Calculated properties

According to r2SCAN, YTa3C4 (Cmmm) has a 450 nm reflectance of 38 %, a 550 nm reflectance of 31 %, a 633 nm reflectance of 31 % and a 650 nm reflectance of 32 %.
According to r2SCAN+rVV10, rhombohedral NbTeSe (R3m) has a density of states at the Fermi level of 0.40 per eV per atom.
At the r2SCAN+rVV10 level, monoclinic Sr2PbSnSe4 (P2/m) shows a calculated minimum vertical band gap in the presence of SOC of 1.26 eV.
According to r2SCAN, TlSr2OsO6 (P1) has a total m_s (with SOC) of 0.94 μB per formula unit.
According to r2SCAN, ScMo2Al4 (I4/mmm) has a single-crystal elastic constant C11 of 257 GPa, a single-crystal elastic constant C12 of 106 GPa, a single-crystal elastic constant C13 of 64.5 GPa, a single-crystal elastic constant C33 of 329 GPa, a single-crystal elastic constant C44 of 80.5 GPa and a single-crystal elastic constant C66 of 123 GPa.
At the r2SCAN+U shifted to the HSE06 gap level, FeInNpO6 (P42nm) shows a long-wavelength limit of the optical refractive index n_∞ of 2.28, an electronic dielectric constant of 5.21, a refractive index at 589 nm of 2.40, an optical birefringence (λ → ∞) of 0.112, an optical birefringence at 589 nm of 0.118 and a constringence of 14.
According to r2SCAN, monoclinic Ag5PdSe5 (C2/m) has a Fermi-level DOS projected onto Ag 4d orbitals (per eV per Ag atom) of 0.14, a Fermi-level DOS projected onto Pd 4d orbitals (per eV per Pd atom) of 0.30 and a Fermi-level DOS projected onto Se 4p orbitals (per eV per Se atom) of 0.51.
At the r2SCAN+rVV10 level, Sr2Ni3 (P-3m1) shows a shear modulus of 18.2 GPa, a Young's modulus of elasticity of 47.6 GPa, a Poisson ratio of 0.31, a density ρ of 4.74 g/cm^3, a bulk modulus of 37.2 GPa and a universal elastic anisotropy (A_U) of 8.5.
According to r2SCAN, HfCoRuAl (F-43m) has a DOS at E_F with SOC of 0.02 per eV per atom and a cohesive energy including spin-orbit coupling of 5.77 eV/atom.
According to r2SCAN+U, trigonal NaBaVF6 (P312) has a band-gap shift per unit pressure of -8.0 meV/GPa, a calculated change in band gap per unit volumetric strain of 0.41 eV, a calculated rate of change of the minimum vertical gap with the natural logarithm of volume of 0.43 eV, a d ln M/d ln V of 0.02 and a bulk modulus of 51.7 GPa.
At the r2SCAN+rVV10 shifted to the HSE06 gap level, triclinic C28H24N8O10Zn (P-1) shows a long-wavelength limit of the optical refractive index n_∞ of 1.86, an electronic dielectric constant of 3.45, a refractive index at 589 nm of 1.94, an optical birefringence (λ → ∞) of 0.590, an optical birefringence at 589 nm of 0.724 and a constringence of 11.
According to r2SCAN, orthorhombic La3RuAu2 (Cmmm) has a spectral width of the hyperbolic regime of 0.00 eV and an average interband ε₂ between 800 and 2500 nm of 33.
At the r2SCAN level, tetragonal Sc2FeAl (P4/mmm) shows an average volume per atom of 18.1 Å³/atom.
According to r2SCAN, monoclinic Cu10Zn4FeGe5S20 (C2) has an energy separation to the next valence band of the same spin of 0.00 eV.
According to r2SCAN+rVV10, Rb2AgInCl6 double perovskite (Fm-3m) has a heat of formation of -1.69 eV/atom.
According to r2SCAN+U, BaSrMnWO6 (F-43m) has an electron band mass of 1.80 m₀.